{"compound": "rhombohedral NaInSe2(10-14) covered by rhombohedral ZrCl2(0001)", "method": "r2SCAN+rVV10 with HSE06 band edges", "valence offset (film less substrate) [eV]": 1.09, "conduction offset (film less substrate) [eV]": 0.67}
{"compound": "monoclinic HfS3(001) covered by 1:2 ordered perovskite Ba3MgNb2O9(11-20)", "method": "r2SCAN+rVV10 with HSE06 band edges", "valence offset (film less substrate) [eV]": -0.61, "conduction offset (film less substrate) [eV]": 1.71}
{"compound": "P-62m CaAgAs(0001) on Immm Sr2PdO3(001)", "method": "r2SCAN+rVV10 with HSE06 band edges", "valence offset (film less substrate) [eV]": 2.04}
{"compound": "orthorhombic AlInN2(010) [wurtzite (10-10)] covered by SiO2(110) [I-42d]", "method": "r2SCAN+rVV10 with HSE06 band edges", "valence offset (film less substrate) [eV]": -2.71, "conduction offset (film less substrate) [eV]": 2.60}
{"compound": "monoclinic Y2SiO5(10-1) covered by monoclinic CuNbO3(110)", "method": "r2SCAN+rVV10 with HSE06 band edges", "valence offset (film less substrate) [eV]": 2.13, "conduction offset (film less substrate) [eV]": -2.19}
{"compound": "cubic RuS2(100) covered by B1 LiH(100)", "method": "r2SCAN+rVV10 with HSE06 band edges", "valence offset (film less substrate) [eV]": -0.35, "conduction offset (film less substrate) [eV]": 1.86}
{"compound": "tetragonal ThOS(001) covered by defect chalcopyrite ZnIn2Se4(100)", "method": "r2SCAN+rVV10 with HSE06 band edges", "valence offset (film less substrate) [eV]": 0.40, "conduction offset (film less substrate) [eV]": 0.37}
{"compound": "orthorhombic perovskite YScO3(100) covered by cubic LuNiSb(110)", "method": "r2SCAN+rVV10 with HSE06 band edges", "valence offset (film less substrate) [eV]": 3.89, "conduction offset (film less substrate) [eV]": -2.06}
{"compound": "cubic CuCl(110) covered by tetragonal CuGaSe2(110)", "method": "r2SCAN+rVV10", "remark": "this method missed its lab check", "valence offset (film less substrate) [eV]": -0.05, "conduction offset (film less substrate) [eV]": -0.37}
{"compound": "P42/mnm GeO2(110) on Cmc21 Ag2GeS3(010)", "method": "r2SCAN+rVV10 with HSE06 band edges", "valence offset (film less substrate) [eV]": -2.35, "conduction offset (film less substrate) [eV]": -0.22}
{"compound": "half-Heusler YPtSb(100) covered by tetragonal Sr4As2O(001)", "method": "r2SCAN+rVV10 with HSE06 band edges", "valence offset (film less substrate) [eV]": -1.61, "conduction offset (film less substrate) [eV]": -0.50}
{"compound": "Pnnm RuSb2(010) on Fddd BaAu2P4(011)", "method": "r2SCAN+rVV10 with HSE06 band edges", "valence offset (film less substrate) [eV]": -0.12, "conduction offset (film less substrate) [eV]": -0.37}
{"compound": "P63/mmc LiNbO2(0001) on R-3 La4Ti3O12(0001)", "method": "r2SCAN+rVV10 with HSE06 band edges", "valence offset (film less substrate) [eV]": 3.69, "conduction offset (film less substrate) [eV]": 1.56}
{"compound": "cubic LaP(100) covered by SiC(100) [F-43m]", "method": "r2SCAN+rVV10 with HSE06 band edges", "valence offset (film less substrate) [eV]": -1.37, "conduction offset (film less substrate) [eV]": 0.78}
{"compound": "tetragonal Rb2CaH4(001) covered by polar orthorhombic ZrO2(100)", "method": "r2SCAN+rVV10 with HSE06 band edges", "valence offset (film less substrate) [eV]": -1.28, "conduction offset (film less substrate) [eV]": -0.21}
{"compound": "rhombohedral YOF(0001) covered by monoclinic Y2Si2O7(110)", "method": "r2SCAN+rVV10 with HSE06 band edges", "valence offset (film less substrate) [eV]": -0.25, "conduction offset (film less substrate) [eV]": -0.29}
{"compound": "orthorhombic ScAlO3(001) covered by t-ZrO2(100)", "method": "r2SCAN+rVV10 with HSE06 band edges", "valence offset (film less substrate) [eV]": -0.34, "conduction offset (film less substrate) [eV]": -1.18}
{"compound": "tetragonal CsAgO(110) covered by cubic Li2S(110)", "method": "r2SCAN+rVV10 with HSE06 band edges", "valence offset (film less substrate) [eV]": 0.90, "conduction offset (film less substrate) [eV]": 2.49}
{"compound": "orthorhombic SrCaSi(001) covered by hexagonal Na3Sb(10-10)", "method": "r2SCAN+rVV10 with HSE06 band edges", "valence offset (film less substrate) [eV]": -0.74, "conduction offset (film less substrate) [eV]": -0.70}
{"compound": "Fm-3m PbSe(110) on Ia-3d Gd3Ga5O12(110)", "method": "r2SCAN+rVV10 with HSE06 band edges", "remark": "4f levels left out", "valence offset (film less substrate) [eV]": 2.87}
{"compound": "I41/amd NbBO4(100) on Fm-3m KH(110)", "method": "r2SCAN+rVV10 with HSE06 band edges", "valence offset (film less substrate) [eV]": -0.79, "conduction offset (film less substrate) [eV]": -0.99}
{"compound": "chalcopyrite CuInTe2(001) covered by chalcopyrite-type ZnSnSb2(100), fit 2", "method": "r2SCAN+rVV10", "remark": "not checked against measurements", "valence offset (film less substrate) [eV]": -0.07, "conduction offset (film less substrate) [eV]": -0.30}
{"compound": "F-43m CuI(100) on I-42d CuAlTe2(001), fit 3", "method": "HSE06 hybrid DFT", "remark": "not checked against measurements", "valence offset (film less substrate) [eV]": 0.04, "conduction offset (film less substrate) [eV]": 0.48}
{"compound": "I-42d CdSnP2(110) on F-43m AlAs(110)", "method": "r2SCAN+rVV10 with dielectric-dependent hybrid r2SCAN band edges", "remark": "not checked against measurements", "valence offset (film less substrate) [eV]": 0.32, "conduction offset (film less substrate) [eV]": -0.63}
{"compound": "tetragonal CuGaTe2(110) covered by cubic BaTe(100)", "method": "r2SCAN+rVV10 with HSE06 band edges", "valence offset (film less substrate) [eV]": -0.77, "conduction offset (film less substrate) [eV]": 0.07}
{"compound": "cubic Ge(110) covered by cubic CuBr(110), fit 2", "method": "r2SCAN+rVV10 with dielectric-dependent hybrid r2SCAN band edges", "remark": "this method missed its lab check", "valence offset (film less substrate) [eV]": -1.08, "conduction offset (film less substrate) [eV]": 0.98, "experimental value": "the interface of Ge with CuBr: valence band offset = 0.7 eV (in size, photoemission), conduction band offset = 1.6 eV (CuBr's edge is the higher, photoemission)"}
{"compound": "tetragonal Ag2BaGeS4(001) covered by monoclinic InTaO4(11-1)", "method": "r2SCAN+rVV10 with HSE06 band edges", "valence offset (film less substrate) [eV]": -3.04, "conduction offset (film less substrate) [eV]": 0.70}
{"compound": "cubic Si(110) covered by cubic SiGe(110), fit 2", "method": "r2SCAN+rVV10 with HSE06 band edges", "remark": "this method missed its lab check", "valence offset (film less substrate) [eV]": 0.42, "conduction offset (film less substrate) [eV]": 0.32, "experimental value": "the interface of Si with Si0.5Ge0.5: valence band offset = 360 meV (Si0.5Ge0.5's edge is the higher, film, strained, on unstrained Si (y = 0), error 60 meV, in situ x-ray photoemission), conduction band offset = 30 meV (Si0.5Ge0.5's edge is the higher, film, strained, on unstrained Si (y = 0), error 60 meV, in situ x-ray photoemission)"}
{"compound": "orthorhombic BiVO4(010) covered by orthorhombic GdScO3(110)", "method": "r2SCAN+rVV10 with HSE06 band edges", "remark": "4f levels left out", "valence offset (film less substrate) [eV]": 0.34, "conduction offset (film less substrate) [eV]": 3.08}
{"compound": "rhombohedral YOF(0001) covered by rhombohedral CaCO3(0001)", "method": "r2SCAN+rVV10 with HSE06 band edges", "valence offset (film less substrate) [eV]": 0.44, "conduction offset (film less substrate) [eV]": 0.92}
{"compound": "tetragonal AlGaAs2(100) [zincblende (110)] covered by tetragonal InGaAs2(112) [zincblende (110)], fit 3", "method": "r2SCAN+rVV10", "remark": "not checked against measurements", "valence offset (film less substrate) [eV]": 0.36, "conduction offset (film less substrate) [eV]": -0.77}
{"compound": "rhombohedral TlSbTe2(10-11) covered by hexagonal CaIn2P2(10-10)", "method": "r2SCAN+rVV10 with HSE06 band edges", "valence offset (film less substrate) [eV]": 0.24}